Computed values

Task: estimate the LDA result for PbK2GeBr6 (R3, no. 146) (pressure: 1.5 GPa).
Answer: V/N 30.8 Å^3/atom

Q: What does PBEsol give for IrScSi3 (I4mm, no. 107) (keeping the YIrSi3 lattice)?
A: The DOS near EF (about ±0.2 eV) is 0.315 states/eV per atom.

Q: What does r2SCAN give for La2SbSe (R-3m) (on the lattice of La2AsSe)?
A: The resistivity–mean free path product in the basal plane is 22.38 10⁻¹⁶ Ω m² and the ρλ product along [001] is 18.59 10⁻¹⁶ Ω m².

Q: What does SCAN give for Mg2KCsP2 (P4mm, no. 99)?
A: The calculated bandgap is 1.90 eV.

Q: What does HSE06 give for Na4BaSb2 (R-3m)?
A: The calculated bandgap is 1.35 eV.

Q: What does r2SCAN give for NiAgP (F-43m, no. 216)?
A: The DOS near EF (about ±0.2 eV) is 0.635 states/eV per atom, the average Fermi velocity is 6.141 10⁵ m/s, the Drude ħω_p (rms average over x, y and z) is 6.572 eV and the ρ × λ (directional average) is 7.152 10⁻¹⁶ Ω m².

Q: What does GW (G₀W₀@PBE) give for MgCd3Te4 (P3m1) (on the lattice of MgZn3Te4)?
A: The calculated bandgap is 2.35 eV.

Q: What does PBEsol give for Ag2AsGaO4 (P-3m1, no. 164)?
A: The calculated minimum vertical band gap is 1.483 eV.